## Rb₃NbTe₂Se₂ (111) (Fmm2, orthorhombic)
r2SCAN+rVV10 results
remark: may be polar
surface energy: 0.3 J m⁻²

## aluminum molybdenum oxide (Al₂Mo₃O₁₂) (Pbcn, orthorhombic), (100) face
DFT-r2SCAN results
surface energy: 0.4 J m⁻²

## Pd15P2 (R-3), (3-1-21) surface
r2SCAN+rVV10 results
surface energy: 1.8 J m⁻²

## barium strontium palladium oxide (Ba₁₁Sr₄PdO₁₆) (I4/mmm, tetragonal), (100) face
DFT-PBEsol results
surface energy: 0.4 J m⁻²